the acidic hydrolysis of Si(SiH3)3–F (a cluster model for Si after halogen-based etching) at its Si–F bond by H3O⁺ in water (adduct-free direct alternative to the lowest reaction path identified, at 1 M etchant with 4 more explicit waters) was studied in LC-ωPBE-D3(BJ)/SMD//B3LYP-D4 (remark: this method missed its lab check; probably too high, as the hydronium must stay beside the bond), where its activation free energy at 25 °C (largest rise from the reactants or any earlier minimum) equals 68.9 kJ/mol. Within r2SCAN-D4/SMD//B3LYP-D4, the acidic hydrolysis of Si(SiH3)3–Cl (a cluster model for Si after halogen-based etching) at its Si–Cl bond by H3O⁺ in water (microsolvated by 2 extra waters, 1 mol/L etchant, associative route) (remark: this method missed its lab check; rough, as its top isn't a saddle; probably too high, as the hydronium must stay beside the bond) is found to have an activation free energy at 25 °C (largest rise from the reactants or any earlier minimum) of 82.4 kJ/mol and a decadic logarithm of the Eyring–Polanyi rate per bond in s⁻¹ at 25 °C with etchant at 1 mol dm⁻³ of -1.6. Within ωB97M-V/C-PCM//B3LYP-D4, the aqueous cleavage of the Si-Si bond of SiF2-Si on an edge of a ten-atom cage cut from silicon and capped with H, as on a (100) face (a cluster model of silicon) by F⁻ with NH4⁺ (3 further explicit waters, etchant at 1 mol/L, its parts already together, associative path) (remark: this method missed its lab check) is found to have an activation free energy at 25 °C (largest rise from the reactants or any earlier minimum) of 46.9 kJ/mol and a log10 of the Eyring rate constant per bond (s⁻¹) at 25 °C and 1 M preassociated etchant of 4.6. Within r2SCAN-D4/SMD//B3LYP-D4, the aqueous cleavage of the Si-N bond of Si(OSiH3)3-NHSiH3 (a cluster model of silicon oxynitride) by two HF (3 further explicit waters, etchant at 1 mol/L, its parts already together, associative path) (remark: this method missed its lab check; ωB97M-V's Si-N barriers are far below those from measured etch rates) is found to have an activation free energy at 25 °C (largest rise from the reactants or any earlier minimum) of 48.0 kJ/mol and a log10 of the Eyring rate constant per bond (s⁻¹) at 25 °C and 1 M preassociated etchant of 4.4. the oxidation of the Ga–As bond in the GaAs cluster model Ga(OH)2(H2O)-AsH2 by H2O2 in aqueous solution (2 further explicit waters, etchant at 1 mol/L, a second alternative to the lowest path found, multistep oxidation) was studied in r2SCAN-D4/SMD//B3LYP-D4 (remark: this method missed its lab check; the metal has fewer neighbors than in many solids, so may react far more easily than its film; the metal may hold too few waters; ωB97M-V's barriers on metals are below measured ones), where its activation free energy at 25 °C (largest rise from the reactants or any earlier minimum) equals 60.6 kJ/mol. Within ωB97M-V/SMD//B3LYP-D4, the aqueous cleavage of the Si-N bond of Si(NHSiH3)2(NH2)-NHSiH3 (a cluster model of silicon nitride) by HF with H3PO4 (3 further explicit waters, etchant at 1 mol/L, its parts already together, associative path) (remark: this method missed its lab check; ωB97M-V's Si-N barriers are far below those from measured etch rates) is found to have an activation free energy at 25 °C (largest rise from the reactants or any earlier minimum) of 28.9 kJ/mol and a log10 of the Eyring rate constant per bond (s⁻¹) at 25 °C and 1 M preassociated etchant of 7.7. Within ωB97M-V/C-PCM//B3LYP-D4, the breaking of the Hf-O bond in a cluster model of HfO2, HfF3-OHf(OH)3, by aqueous H2O2 along a pathway that preserves the latter's O-O bond (microsolvated by 3 extra waters, 1 mol/L etchant, metal binds the entering ligand first) (remark: this method missed its lab check; the metal has fewer neighbors than in many solids, so may react far more easily than its film; the metal may hold too few waters; ωB97M-V's barriers on metals are below measured ones; forms with a further bridge, which can be much lower, were left out) is found to have an activation free energy at 25 °C (largest rise from the reactants or any earlier minimum) of 69.0 kJ/mol and a decadic logarithm of the Eyring–Polanyi rate per bond in s⁻¹ at 25 °C with etchant at 1 mol dm⁻³ of 0.7. aqueous HF/H3O⁺ cleavage of the Ge–Ge bond in Ge(GeH3)3–GeH3, a cluster model for germanium (direct reaction with 1 molar preassociated etchant, no adduct formed, 3 added explicit waters, not the lowest path identified) was studied in ωB97M-V/SMD//B3LYP-D4 (remark: this method missed its lab check; ωB97M-V's barriers for Ge and SiGe are far above those from measured etch rates), where its activation free energy at 25 °C (largest rise from the reactants or any earlier minimum) equals 180.0 kJ/mol. Within ωB97M-V/SMD//B3LYP-D4, H2O2-mediated Sc-N cleavage of cluster Sc(OH)2(H2O)-NHSc(OH)2(H2O) (modelling ScN) in aqueous solution, O-O bond kept (microsolvated by 3 extra waters, 1 mol/L etchant, metal binds the entering ligand first) (remark: this method missed its lab check; the metal has fewer neighbors than in many solids, so may react far more easily than its film; the metal may hold too few waters; ωB97M-V's barriers on metals are below measured ones; forms with a further bridge, which can be much lower, were left out) is found to have an activation free energy at 25 °C (largest rise from the reactants or any earlier minimum, on or off the pathway) of 56.3 kJ/mol and a decadic logarithm of the Eyring–Polanyi rate per bond in s⁻¹ at 25 °C with etchant at 1 mol dm⁻³ of 2.9. Si-O bond cleavage in Si(OH)3-OH by H3PO4 in aqueous solution (plus 6 explicit H2O, etchant conc. 1 M, proceeding associatively on a path other than the lowest found) was studied in PBE0-D3(BJ)/SMD//B3LYP-D4 (remark: this method missed its lab check), where its activation free energy at 25 °C (largest rise from the reactants or any earlier minimum) equals 68.2 kJ/mol. the aqueous cleavage of the Si-O bond of Si(OH)-O at a corner of the cube Si8O12, whose other corners bear H (a cluster model of SiO2) by water (helped by H3PO4) (adduct-free direct alternative to the lowest reaction path identified, at 1 M etchant with 3 more explicit waters) was studied in r2SCAN-D4/SMD//B3LYP-D4 (remark: this method missed its lab check), where its activation free energy at 25 °C (largest rise from the reactants or any earlier minimum) equals 87.7 kJ/mol. the aqueous cleavage of the Si-Si bond of SiH3-SiH3 (a cluster model of silicon) by HF2⁻ (2 further explicit waters, etchant at 1 mol/L, associative path) was studied in ωB97M-V/SMD//B3LYP-D4 (remark: this method missed its lab check), where its activation free energy at 25 °C (largest rise from the reactants or any earlier minimum) equals 92.3 kJ/mol, its decadic logarithm of the Eyring–Polanyi rate per bond in s⁻¹ at 25 °C with etchant at 1 mol dm⁻³ equals -3.4 and its decimal logarithm of the second-order Eyring rate coefficient per bond in dm³ mol⁻¹ s⁻¹ at 25 °C and infinite dilution equals -3.4. the breaking of the Ga-O bond in a cluster model of Ga2O3, GaF2(H2O)-OGa(OH)2(H2O), on reaction with H3PO4 in the aqueous phase (with 3 more explicit water molecules and 1 mol dm⁻³ etchant, entering group attaches to the metal first, not the most favourable route found) was studied in PBE0-D3(BJ)/SMD//B3LYP-D4 (remark: this method missed its lab check; the metal has fewer neighbors than in many solids, so may react far more easily than its film; the metal may hold too few waters; ωB97M-V's barriers on metals are below measured ones; forms with a further bridge, which can be much lower, were left out), where its activation free energy at 25 °C (largest rise from the reactants or any earlier minimum) equals 35.8 kJ/mol. Within r2SCAN-D4/SMD//B3LYP-D4, Si-C bond cleavage of the Si(OH)3-C6H5 cluster by molecular HF in aqueous solution (pristine or plasma-exposed low-k film model) (3 extra explicit H2O, [etchant] = 1 M, direct route, no adduct) (remark: this method missed its lab check) is found to have an activation free energy at 25 °C (largest rise from the reactants or any earlier minimum) of 109.0 kJ/mol and a decadic logarithm of the Eyring–Polanyi rate per bond in s⁻¹ at 25 °C with etchant at 1 mol dm⁻³ of -6.3. the aqueous cleavage of the Hf-O bond of Hf(OH)3-OAl(OH)2(H2O) (a cluster model of doped or mixed HfO2) by HCl (3 further explicit waters, etchant at 1 mol/L, its parts already together, direct path with no adduct) was studied in PBE0-D3(BJ)/SMD//B3LYP-D4 (remark: this method missed its lab check; the metal has fewer neighbors than in many solids, so may react far more easily than its film; the metal may hold too few waters; ωB97M-V's barriers on metals are below measured ones; forms with a further bridge, which can be much lower, were left out), where its activation free energy at 25 °C (largest rise from the reactants or any earlier minimum, on or off the pathway) equals 63.1 kJ/mol and its log10 of the Eyring rate constant per bond (s⁻¹) at 25 °C and 1 M preassociated etchant equals 1.7. the Si(OH)3-NHSiH3 + H2O reaction in aqueous solution (Si–N cleavage, silicon nitride cluster model) (alternative associative route rather than the lowest found, in neat water with 2 additional explicit waters) was studied in LC-ωPBE-D3(BJ)/SMD//B3LYP-D4 (remark: this method missed its lab check; ωB97M-V's Si-N barriers are far below those from measured etch rates), where its activation free energy at 25 °C (largest rise from the reactants or any earlier minimum) equals 100.6 kJ/mol. the aqueous cleavage of the Si-O bond of Si(OSiH3)F2-OSiH3 (a cluster model of SiO2) by HF2⁻ (6 further explicit waters, etchant at 1 mol/L, an alternative to the lowest path found, associative path) was studied in ωB97M-V/C-PCM//B3LYP-D4 (remark: this method missed its lab check), where its activation free energy at 25 °C (largest rise from the reactants or any earlier minimum) equals 39.1 kJ/mol. Within ωB97M-V/C-PCM//B3LYP-D4, the rupture of the Si–Si bond in SiF3-SiH3 (a cluster representing silicon) by hydrolysis in aqueous medium with NH3 as promoter (plus 3 explicit H2O, etchant conc. 1 M, proceeding associatively on a path other than the lowest found) (remark: this method missed its lab check) is found to have an activation free energy at 25 °C (largest rise from the reactants or any earlier minimum) of 74.1 kJ/mol. Within ωB97M-V/SMD//B3LYP-D4, HF-induced Si–O bond scission in Si(CH3)(OH)2–OSiH3 (low-k OSG cluster model) in water (no additional explicit H2O molecules, 1 mol/L etchant, associative route) (remark: this method missed its lab check) is found to have an activation free energy at 25 °C (largest rise from the reactants or any earlier minimum) of 96.6 kJ/mol, a decadic logarithm of the Eyring–Polanyi rate per bond in s⁻¹ at 25 °C with etchant at 1 mol dm⁻³ of -4.1 and a decimal logarithm of the second-order Eyring rate coefficient per bond in dm³ mol⁻¹ s⁻¹ at 25 °C and infinite dilution of -4.1. Within ωB97M-V/SMD//B3LYP-D4, Ge-H oxidation of Ge(GeH3)F2-H (Ge cluster model) by CH3COOOH(aq) (explicit solvation by 3 further H2O, 1 mol/L etchant, a pathway other than the lowest identified, oxidation proceeding in one step) (remark: this method missed its lab check; probably too high, as this functional overestimates saddles with a long O-O bond; ωB97M-V's barriers for Ge and SiGe are far above those from measured etch rates) is found to have an activation free energy at 25 °C (largest rise from the reactants or any earlier minimum) of 138.7 kJ/mol. the aqueous cleavage of the Si-O bond of Si(CH=CH2)(CH3)2-OSiH3 (a cluster model of a silylated oxide or low-k film) by OH⁻ (microsolvated by 3 extra waters, 1 mol/L etchant, associative route) was studied in ωB97M-V/SMD//B3LYP-D4 (remark: this method missed its lab check), where its activation free energy at 25 °C (largest rise from the reactants or any earlier minimum) equals 63.4 kJ/mol, its decadic logarithm of the Eyring–Polanyi rate per bond in s⁻¹ at 25 °C with etchant at 1 mol dm⁻³ equals 1.7 and its decimal logarithm of the second-order Eyring rate coefficient per bond in dm³ mol⁻¹ s⁻¹ at 25 °C and infinite dilution equals 1.7. Within LC-ωPBE-D3(BJ)/SMD//B3LYP-D4, the wet-etch reaction in which aqueous OH⁻ breaks the Si-Si bond of silicon modeled as a SiF3-SiH2F cluster (plus 3 explicit H2O, etchant conc. 1 M, proceeding associatively on a path other than the lowest found) (remark: this method missed its lab check; rough, as a constrained structure stands in for a saddle) is found to have an activation free energy at 25 °C (largest rise from the reactants or any earlier minimum) of 98.3 kJ/mol. the aqueous cleavage of the Si-O bond of Si((CH2)3NH2)(OH)2-OSiH3 (a cluster model of a low-k film or a silane's monolayer) by acid hydrolysis with H3O⁺ (plus 3 explicit H2O, etchant conc. 1 M, proceeding associatively on a path other than the lowest found) was studied in LC-ωPBE-D3(BJ)/SMD//B3LYP-D4 (remark: this method missed its lab check), where its activation free energy at 25 °C (largest rise from the reactants or any earlier minimum) equals 89.7 kJ/mol. Within ωB97M-V/C-PCM//B3LYP-D4, hydrolysis of the Si–O bond in the SiO2 cluster model Si(OH)F2-OSiH3 by H2O in aqueous solution (no explicit water beyond the model, etchant concentration 1 mol·L⁻¹, secondary associative path (not the lowest found)) (remark: this method missed its lab check; the vibrations don't confirm a saddle) is found to have an activation free energy at 25 °C (largest rise from the reactants or any earlier minimum) of 120.5 kJ/mol. Within ωB97M-V/C-PCM//B3LYP-D4, the breaking of the Ge-O bond in a cluster model of SiGe, GeH(SiH3)2-OH, on reaction with HF in the aqueous phase (microsolvated by 3 extra waters, 1 mol/L etchant, associative route) (remark: this method missed its lab check) is found to have an activation free energy at 25 °C (largest rise from the reactants or any earlier minimum) of 68.1 kJ/mol and a decadic logarithm of the Eyring–Polanyi rate per bond in s⁻¹ at 25 °C with etchant at 1 mol dm⁻³ of 0.9. Within DLPNO-CCSD(T)/CBS//B3LYP-D4 plus ωB97M-V/SMD solvation, HF2⁻-mediated Ge–Si bond scission in the SiGe model cluster GeH2(SiH3)-SiH3 in water (no explicit water beyond the model, etchant concentration 1 mol·L⁻¹, secondary associative path (not the lowest found)) (remark: this method missed its lab check; with so few waters the barrier may be far off; ωB97M-V's barriers for Ge and SiGe are far above those from measured etch rates) is found to have an activation free energy at 25 °C (largest rise from the reactants or any earlier minimum) of 157.9 kJ/mol. Within r2SCAN-D4/SMD//B3LYP-D4, Si(OH)2F-CH2SiH3 (SiC or SiCO model cluster), Si-C bond cleavage by two HF in water (associative mechanism, 3 additional explicit waters, preformed etchant complex at 1 mol/L) (remark: this method missed its lab check; B3LYP-D4 and ωB97M-V disagree, so the saddle may be misplaced) is found to have an activation free energy at 25 °C (largest rise from the reactants or any earlier minimum) of 123.0 kJ/mol and a log10 of the Eyring rate constant per bond (s⁻¹) at 25 °C and 1 M preassociated etchant of -8.8. germanium–fluorine bond cleavage in Ge(OH)3-F by H3PO4 under aqueous conditions (microsolvated by 3 extra waters, 1 mol/L etchant, associative route) was studied in PBE0-D3(BJ)/SMD//B3LYP-D4 (remark: this method missed its lab check), where its activation free energy at 25 °C (largest rise from the reactants or any earlier minimum) equals 40.8 kJ/mol and its decadic logarithm of the Eyring–Polanyi rate per bond in s⁻¹ at 25 °C with etchant at 1 mol dm⁻³ equals 5.6. Si nitride Si-N scission by H3PO4 (Si(OH)3-NHSi(NH2)3 cluster, aqueous phase) (microsolvated by 3 extra waters, 1 mol/L etchant, associative route) was studied in r2SCAN-D4/SMD//B3LYP-D4 (remark: this method missed its lab check; ωB97M-V's Si-N barriers are far below those from measured etch rates), where its activation free energy at 25 °C (largest rise from the reactants or any earlier minimum) equals 59.0 kJ/mol and its decadic logarithm of the Eyring–Polanyi rate per bond in s⁻¹ at 25 °C with etchant at 1 mol dm⁻³ equals 2.5. Within ωB97M-V/C-PCM//B3LYP-D4, the aqueous cleavage of the Si-O bond of Si(CH3)2-O in the ring Si(CH3)2O(SiH2O) (a cluster model of a low-k organosilicate) by water (model with 3 extra explicit waters, reacting associatively in pure water) (remark: this method missed its lab check) is found to have an activation free energy at 25 °C (largest rise from the reactants or any earlier minimum) of 64.5 kJ/mol and a base-10 logarithm of the per-bond Eyring rate (s⁻¹) in neat water at 25 °C of 1.5. Within ωB97M-V/C-PCM//B3LYP-D4, Si–Si bond rupture on H₂O attack in aqueous medium (silicon represented by the cluster Si(OH)3–SiH(SiH3)2) (alternative associative route rather than the lowest found, in neat water with 3 additional explicit waters) (remark: this method missed its lab check) is found to have an activation free energy at 25 °C (largest rise from the reactants or any earlier minimum) of 100.6 kJ/mol. Within ωB97M-V/SMD//B3LYP-D4, Si–Si bond cleavage in the silicon cluster model SiF3-SiH3 by HF2⁻ in the presence of NH4⁺ in aqueous solution (3 additional explicit water molecules, 1 M preassociated etchant, alternative associative pathway, not the lowest path found) (remark: this method missed its lab check) is found to have an activation free energy at 25 °C (largest rise from the reactants or any earlier minimum) of 61.7 kJ/mol.